DFT results

| compound | space group | system | method | remark | result |
|---|---|---|---|---|---|
| gas-phase negative ion formation via e⁻ + SnCl(OH) → Sn(OH)⁻ + Cl | - | - | r2SCAN-D4//ωB97X-D3(BJ) | not checked against measurements | thermochemical onset at 0 K 3.23 eV |
| amorphous Al2O3 surface with an OH density of 7.2 nm⁻² | - | reaction O-[C3H9Si]* + HfCl4 → O-HfCl3* + [C3H9Si]Cl at a full inhibitor layer of (dimethylamino)trimethylsilane (bound by SiMe3(NMe2) + H* → SiC3H9* + C2H7N; 2.7 per nm²), less one molecule per cell,, 1.11 nm² supercell | HSE06-D3(BJ)//r2SCAN+rVV10 | not checked against measurements; one patch of a glass that a learned potential made; the slab has a lower form | transition-state energy relative to the separated reactants -0.15 eV; E_a from the adsorbed state 1.85 eV; reaction energy to the adsorbed products, relative to the separated reactants -1.54 eV; ΔE_r for non-interacting reactants going to non-interacting products -0.60 eV |
| perovskite SrTiO3 with 1 Ti replaced by Zr in a supercell of 4 formula units | - | (001) film coherently strained to SrVO3, space group P4, pseudocubic axes a ≤ b, single domain, 0 K, constant strain | r2SCAN+rVV10 with PBEsol's Born charges and ε∞ | this method missed its lab check; for one orientation of the dopants; the cell is polar, so this may be a frozen ferroelectric's response; r2SCAN+rVV10 missed a lab check of how strain shifts anatase's soft mode; omits the quantum motion that keeps real SrTiO3 non-polar | polarisation response to a 1 MV/cm field normal to the film, in the more polarisable sense 3.74 μC/cm2; out-of-plane energy storage density at 1 MV/cm (softer polarity) 1.86 J/cm³ |
| amorphous HfO2 surface with an OH density of 6.7 nm⁻² | - | 1,2-ethanedithiol adsorbed, 1.19 nm² supercell | transition-state theory on HSE06-D3(BJ)//r2SCAN+rVV10 | not checked against measurements; one patch of a glass that a learned potential made | Arrhenius activation energy for molecular desorption (250 °C) 1.26 eV; log10 of the rate coefficient for molecular desorption in s⁻¹ at 150 °C 2.2; log10 of the rate coefficient for molecular desorption in s⁻¹ at 250 °C 5.1; log10 of the rate coefficient for molecular desorption in s⁻¹ at 350 °C 7.0; log10 of the rate coefficient for molecular desorption in s⁻¹ at 450 °C 8.4 |
| Cl-saturated Si(111) (one Cl bonded to each top Si atom) after 5.2 Cl per nm² has been adsorbed | - | removal of one surface atom as SiCl2(g), 1.15 nm² surface cell | HSE06//r2SCAN+rVV10 | not checked against measurements; a rebuilt layer, which a real surface needn't reach; an upper bound | removal energy of the most easily removed site found, with surface species providing any ligands 2.58 eV |
| clean Cu(111) surface | - | C atom (bonded to H, C and N; 4.3 Å above the adsorbate-free surface's top heavy atom) of intact adsorbed imidazole, θ = 1.14 nm⁻² | r2SCAN ΔSCF on r2SCAN+rVV10 geometries | its lab check passed, but had no case like this; the hole is probably overscreened in this small cell; a charge-transfer final state, so the main line may lie higher | C 1s core-level binding energy (CLBE, Fermi-level reference, aligned to one measured peak) 286.27 eV |
| Al1 Ni1 | Pm-3m, no. 221 | isolated 2.23 nm thick (110) slab, conduction along [1-10] at 300 K, 11 atomic planes thick | PBEsol on rescaled r2SCAN geometries | not checked against measurements | ballistic conductance divided by width (G_b/W) 26.3 G₀/nm; Sharvin conductance per unit area 0.914 ×10¹⁵ S/m²; bulk-normalized ballistic conductance per area 0.886; σ/σ_bulk (same constant τ) 0.786 |
| the gas-phase dissociative ionization e⁻ + ZnEt(tBu) → Zn(tBu) + C2H5⁺ + 2 e⁻ | - | - | PBE0-D3(BJ)//ωB97X-D3(BJ) | not checked against measurements | thermochemical onset at 0 K 10.70 eV |
| amorphous indium gallium oxide with an atomic In:Ga ratio of 1:1 | - | O atom (bonded to 4 In at 2.14 to 2.27 Å), quenched, defect-free, sample ID 3 | LAK on r2SCAN geometries | such values missed their lab check; a learned potential made the glass | ¹⁷O QCC (C_Q) 1.95 MHz |
| single Al adatom on the mixed Al/Lu-terminated (111) surface of L1_2-Al3Lu | - | surface reconstruction not considered | RPBE | the same calculation in r2SCAN missed its lab check on pure metals' adatoms; this ideal face wouldn't be stable in equilibrium | migration energy 0.73 eV |
| alpha-quartz SiO2 | P3221 | interstitial Na, net spin 0 μB at charge +1 and 1 μB at charge 0 | HISS | one charge is never the lowest (negative U); from an extrapolated curve; such values missed their lab check | structural relaxation energy of the q = 0 state from the atomic positions of the q = +1 state 3.34 eV |
| reaction Rh(EtCp)(cod)* → Rh(cyclo[CH2CH2CHCHCH2CHCHCH])(EtCp)* + H* on Rh(111) | - | cod: 1,5-cyclooctadiene | optB88-vdW//rev-vdW-DF2 | this method puts whole depositions too far uphill | reaction energy with each species adsorbed separately -1.59 eV |
| Cu3Al | Pmmn | Al on Cu's site paired with interstitial Cu, lowest such form found, with the a axis shorter than b | RPBE + dilute-defect thermodynamics | not checked against measurements | Arrhenius formation energy at 300 °C at exact stoichiometry 3.01 eV; apparent defect formation energy at 300 °C, 0.2 at.% excess Al 2.82 eV; apparent defect formation energy at 300 °C, 0.2 at.% excess Cu 3.20 eV |
| the gas-phase dissociative ionization e⁻ + NHiPr → NiPr⁺ (rearranged) + H + 2 e⁻ | - | parent molecule: isopropylaminyl radical | r2SCAN-D4//ωB97X-D3(BJ) | not checked against measurements | thermochemical onset at 0 K 9.88 eV |
| the gas-phase reaction Ru(cymene)(chd) → Ru(cyclo[C(CH3)CHCHC(CHCH3)CHCH])(chd) + CH3 | - | chd: 1,3-cyclohexadiene, cymene: p-cymene | r2SCAN+rVV10//PBE0-D3(BJ) | not checked against measurements | Δ_rH(298 K) 288.0 kJ mol⁻¹ |
| gas-phase reaction MoO2Br2 + Si(NH2)(OSiH3)3 → MoO2(NHSi(OSiH3)3)Br + HBr | - | second reactant: a molecular model of an amino group on oxide; surface modeled: silicon oxynitride | ωB97X-D3(BJ) | - | r(Mo–N) for the bond formed in the first product 1.92 Å; MBO of the newly formed Mo–N bond in product 1 1.01; q_Hirshfeld(Mo) in product 1 0.88 e; new H–Br bond length in the second product 1.42 Å; Mayer bond order of the new H-Br bond in the second product 0.99 |